Computed values

- Ti4GaGeN2 (P-6m2), Zn substituting for Ga, 1 in 4: v2-sregTM electronic density of states near the Fermi level (within about 0.4 eV) 0.482 states/eV per atom
- Cs2ZnCl2F3 (Cmmm): PBEsol electronic density of states near the Fermi level (within about 0.4 eV) 0.332 states/eV per atom
- IrAg2CuAl4 (P3m1), neutral O interstitial, 32-atom cell: HSE06 electronic density of states near the Fermi level (within about 0.4 eV) 0.227 states/eV per atom
- titanium tantalum carbide (Ti3TaC2) (P6_3/mmc, no. 194), N-for-C substitution (N_C), substituted fraction x = 1/16: vdW-DF3-opt1 electronic density of states near the Fermi level (within about 0.4 eV) 0.603 states/eV per atom
- Mn2Fe2Pt4Ni5 (Cm): r²SCAN electronic density of states near the Fermi level (within about 0.4 eV) 0.580 states/eV per atom, spin polarisation near the Fermi level -42.89 %, maximum local spin moment 3.821 μ_B, formation energy referenced to the I4/m phases of Fe4Pt4Ni5 and Mn4Pt4Ni5 -1.094 meV atom⁻¹
- niobium chromium iron boride (Nb4CrFeB4) (P4/m, no. 83): LDA electronic density of states near the Fermi level (within about 0.4 eV) 0.454 states/eV per atom, spin polarisation near the Fermi level 20.65 %, shear modulus (VRH average) 185.7 GPa, isotropic Young's modulus in the Voigt–Reuss–Hill (VRH) scheme 457.0 GPa, maximum zone-centre vibrational frequency of the computational cell 714.4 cm^-1, maximum local spin moment 1.473 μ_B
- A15 triniobium aluminide (Pm-3n, no. 223), Au-for-Al substitution (Au_Al), substituted fraction x = 1/8: TM electronic density of states near the Fermi level (within about 0.4 eV) 1.201 states/eV per atom
- Ba2Pd4Zn3Ga intermetallic (P-4m2, no. 115), neutral Ga antisite on the Zn site (Ga_Zn) (4-fold site), 30-site supercell: PBEsol electronic density of states near the Fermi level (within about 0.4 eV) 0.458 states/eV per atom
- SrAuP (I-4m2): vdW-DF2 electronic density of states near the Fermi level (within about 0.4 eV) 0.207 states/eV per atom
- niobium tungsten molybdenum sulfide (NbW2MoS8) (Imm2, no. 44), Ga-for-W substitution (Ga_W), substituted fraction x = 1/4: HSE06+D3(BJ) electronic density of states near the Fermi level (within about 0.4 eV) 0.313 states/eV per atom
- Rh3NiZn4 intermetallic (P4/mmm, no. 123), Ir-for-Rh substitution (Ir_Rh) (8-fold site), substituted fraction x = 1/12: PBEsol (remark: doubtful) electronic density of states near the Fermi level (within about 0.4 eV) 0.645 states/eV per atom
- calcium titanium oxide (CaTi4O8) (R-3m, no. 166): r²SCAN electronic density of states near the Fermi level (within about 0.4 eV) 0.530 states/eV per atom
- HfTaSe (P4/nmm): rVV10 electronic density of states near the Fermi level (within about 0.4 eV) 0.618 states/eV per atom
- TiWAl6 intermetallic (C2/m, no. 12), neutral Al vacancy defect (Vac_Al) (next to 8 Al, 3 Ti and 1 W), 24-site supercell: PBEsol electronic density of states near the Fermi level (within about 0.4 eV) 0.409 states/eV per atom
- uranium oxyselenide (P4/nmm, no. 129), neutral Li interstitial (Li_i), 24-site supercell: PBEsol electronic density of states near the Fermi level (within about 0.4 eV) 1.664 states/eV per atom, spin polarisation near the Fermi level 93.43 %, total magnetization of the cell 16.88 μ_B, maximum local spin moment 1.709 μ_B
- Ta3Nb4C2N5 (P3m1), S substituting for N (site 1 of 5), 20% S: vdW-DF3-opt2 electronic density of states near the Fermi level (within about 0.4 eV) 0.365 states/eV per atom